Computed values

| compound | symmetry | theory | rigidity modulus [GPa] | tensile modulus [GPa] |
|---|---|---|---|---|
| Sn<sub>7</sub>Cu<sub>2</sub>Sr<sub>3</sub> | Cmmm, No. 65 | r2SCAN | 27 | 68 |
| Ti<sub>2</sub>PbO<sub>6</sub> | Pbcn, No. 60 | r2SCAN | 75 | 199 |
| SnIn<sub>2</sub>HgAu<sub>2</sub> | R3m, No. 160 | r2SCAN | 14 | 40 |
| Y<sub>2</sub>AsO | R-3m, No. 166 | r2SCAN | 59 | 149 |
| Al<sub>3</sub>Tm<sub>2</sub> | Fdd2, No. 43 | r2SCAN | 49 | 122 |
| Zn<sub>2</sub>SrO<sub>3</sub> | Cmc2<sub>1</sub>, No. 36 | PBEsol | 29 | 79 |
| Mn3(AsO4)2 | I-4 | r²SCAN+U | 39 | 104 |
| AlZnGd<sub>3</sub>S<sub>7</sub> | P6<sub>3</sub>, No. 173 | r2SCAN | 33 | 82 |
| Au<sub>3</sub>Pt<sub>2</sub>Y | P-62m, No. 189 | r2SCAN | 41 | 111 |
| rhombohedral ScCuO<sub>2</sub> | - | PBEsol | 47 | 128 |
| Zn4TeS3 | P-43m | r²SCAN+rVV10 | 32 | 83 |
| AlMg<sub>2</sub>AgTe<sub>4</sub> | I-4, No. 82 | r2SCAN | 15 | 40 |